r2SCAN on HSE06 geometries predicts that the F_i-Sn_Ga complex in IGZO (InGaZnO4) (#10) (Ga/Zn row ordering, q = +1, S = 1/2, near-Cs symmetry) has a net spin on all the F atoms of 0.02 electrons, a net spin on all the Ga atoms of -0.02 electrons, a net spin on all the In atoms of 0.00 electrons, a net spin on all the O atoms of 0.97 electrons, a net spin on all the Sn atoms of 0.00 electrons and a net spin on all the Zn atoms of 0.02 electrons. DD-PBE0 on HSE06 geometries gives N on O's site next to interstitial F in alpha-quartz SiO2 (P3221) (charge +1, spin 1/2, about C1 symmetry) a net spin on all the F atoms of 0.13 electrons, a net spin on all the N atoms of 0.82 electrons, a net spin on all the O atoms of 0.06 electrons and a net spin on all the Si atoms of -0.01 electrons. r2SCAN on HSE06 geometries predicts that the H_i-F_O complex in m-zirconia (charge state +1, total spin 1/2, O site with CN = 3 (avg. O–Zr 2.09 Å), point group ≈ C1) (remark: this charge is never the stable one) has a net spin on all the F atoms of 0.01 electrons, a net spin on all the H atoms of 0.01 electrons, a net spin on all the O atoms of 0.31 electrons and a net spin on all the Zr atoms of 0.67 electrons.